CoCl* dissociation to Co* + Cl* at the Al/Co-terminated CoAl(110) surface by harmonic transition-state theory on RPBE//rev-vdW-DF2 (remark: the program warned about an electronic state) => log10 of the forward rate constant in s⁻¹ (200 °C) 4.2, log10 of the forward rate constant in s⁻¹ (300 °C) 5.6, log10 of the forward rate constant in s⁻¹ (400 °C) 6.6
loss of one N atom from adsorbed HCN to the Ir(111) surface, leaving CH* and N*, at a carbon precoverage of 3.9 atoms per nm², slab area 1.03 × 10⁻¹⁴ cm² per cell by harmonic transition-state theory on rev-vdW-DF2 (remark: this method missed its lab check on clean surfaces' barriers; the barrier may be too high, as the path starts above the reactants' lowest state; the layer rearranges into a higher form than its reference, and a lower one may exist; the search may have missed a lower arrangement of the layer) => log10 of the forward rate constant in s⁻¹ (200 °C) -3.4, log10 of the forward rate constant in s⁻¹ (300 °C) -0.8, log10 of the forward rate constant in s⁻¹ (400 °C) 1.1, log10 of the backward rate constant in s⁻¹ (300 °C, per site at unit coverages) -1.7, log10 of the reaction probability per collision from the gas (300 °C, if the layer doesn't block it) -7.9
the reaction BH2F* → BHF* + H* on Mo(111) by harmonic transition-state theory on optB88-vdW//rev-vdW-DF2 (remark: the same calculation in rev-vdW-DF2 missed its lab check on barriers) => log10 of the forward rate constant in s⁻¹ (200 °C) 11.2, log10 of the forward rate constant in s⁻¹ (300 °C) 11.6, log10 of the forward rate constant in s⁻¹ (400 °C) 11.9, log10 of the backward rate constant in s⁻¹ (300 °C, per site at unit coverages) 9.2, log10 of the reaction probability per collision from the gas (300 °C) 0.0
reaction NbCp(CO)4* + H* → Nb(CO)4* + CpH* on Si-terminated NbSi2(10-12) by harmonic transition-state theory on rev-vdW-DF2 (remark: this method missed its lab check on barriers; the saddle is only one stage's, and another may be higher; the barrier may be far too high, as the path may not begin at the reactant's lowest pose; DFT didn't follow the whole path) => log10 of the forward rate constant in s⁻¹ (200 °C, per site at unit coverages) -6.0, log10 of the forward rate constant in s⁻¹ (300 °C, per site at unit coverages) -2.5, log10 of the forward rate constant in s⁻¹ (400 °C, per site at unit coverages) 0.0
dissociation of adsorbed SiI2OH into adsorbed SiI2 and OH on the Si-terminated (112) surface of tetragonal WSi2 by harmonic transition-state theory on rev-vdW-DF2 (remark: this method missed its lab check on barriers; no saddle, as the path falls straight to the products) => log10 of the forward rate constant in s⁻¹ (200 °C) 12.1, log10 of the forward rate constant in s⁻¹ (300 °C) 12.1, log10 of the forward rate constant in s⁻¹ (400 °C) 12.2
dissociation of adsorbed Zn(C2H5)F into adsorbed Zn(C2H5) and F on Rh(111) by harmonic transition-state theory on RPBE//rev-vdW-DF2 => log10 of the forward rate constant in s⁻¹ (200 °C) 11.3, log10 of the forward rate constant in s⁻¹ (300 °C) 11.6, log10 of the forward rate constant in s⁻¹ (400 °C) 11.8, log10 of the backward rate constant in s⁻¹ (300 °C, per site at unit coverages) 11.7, log10 of the reaction probability per collision from the gas (300 °C) -1.9
reaction Ru(C6H6)* → Ru(cyclo[CCHCHCHCHCH])* + H* on Ru(10-15) by harmonic transition-state theory on rev-vdW-DF2 (remark: this method missed its lab check on barriers; the barrier may be too low, as DFT didn't follow the whole path) => log10 of the forward rate constant in s⁻¹ (200 °C) 5.5, log10 of the forward rate constant in s⁻¹ (300 °C) 6.8, log10 of the forward rate constant in s⁻¹ (400 °C) 7.7, log10 of the backward rate constant in s⁻¹ (300 °C, per site at unit coverages) 5.7
the reaction MoCl3* → MoCl2* + Cl* on Si-terminated hexagonal MoSi2(10-11) by harmonic transition-state theory on r²SCAN+rVV10//rev-vdW-DF2 (remark: the same calculation in rev-vdW-DF2 missed its lab check on barriers; the surface itself rearranges; no saddle, as the path falls straight to the products) => log10 of the forward rate constant in s⁻¹ (200 °C) 9.9, log10 of the forward rate constant in s⁻¹ (300 °C) 10.4, log10 of the forward rate constant in s⁻¹ (400 °C) 10.8
surface step Al(C2H5)2* + RhCl(PF3)2* → Al(C2H5)2Cl* + Rh(PF3)2* on the Al/Rh-terminated (110) face of RhAl by harmonic transition-state theory on RPBE//rev-vdW-DF2 (remark: only an estimate, as no saddle converged) => log10 of the forward rate constant in s⁻¹ (200 °C, per site at unit coverages) 9.3, log10 of the forward rate constant in s⁻¹ (300 °C, per site at unit coverages) 9.9, log10 of the forward rate constant in s⁻¹ (400 °C, per site at unit coverages) 10.3, log10 of the backward rate constant in s⁻¹ (300 °C, per site at unit coverages) 2.4
reaction Ni(Cp)* + H* → Ni* + CpH* on Ni-terminated δ-Ni2Si(100) (axes b < a < c) by harmonic transition-state theory on rev-vdW-DF2 (remark: this method missed its lab check on barriers; the saddle is only one stage's, and another may be higher; DFT didn't follow the whole path) => log10 of the forward rate constant in s⁻¹ (200 °C, per site at unit coverages) 6.0, log10 of the forward rate constant in s⁻¹ (300 °C, per site at unit coverages) 7.1, log10 of the forward rate constant in s⁻¹ (400 °C, per site at unit coverages) 8.0, log10 of the backward rate constant in s⁻¹ (300 °C, per site at unit coverages) 8.7
OH(a) → H(a) + O(a) dissociation step on the Si-terminated Mo3Si(110) facet by harmonic transition-state theory on optB88-vdW//rev-vdW-DF2 (remark: the same calculation in rev-vdW-DF2 missed its lab check on barriers) => log10 of the forward rate constant in s⁻¹ (200 °C) 2.8, log10 of the forward rate constant in s⁻¹ (300 °C) 4.5, log10 of the forward rate constant in s⁻¹ (400 °C) 5.7, log10 of the backward rate constant in s⁻¹ (300 °C, per site at unit coverages) 5.5
CH3CH(ads) → CH3(ads) + CH(ads) on HfSi(210) (Si termination, cell axes b < c < a) by harmonic transition-state theory on optB88-vdW//rev-vdW-DF2 (remark: the same calculation in rev-vdW-DF2 missed its lab check on barriers) => log10 of the forward rate constant in s⁻¹ (200 °C) -1.0, log10 of the forward rate constant in s⁻¹ (300 °C) 1.6, log10 of the forward rate constant in s⁻¹ (400 °C) 3.5, log10 of the backward rate constant in s⁻¹ (300 °C, per site at unit coverages) 5.5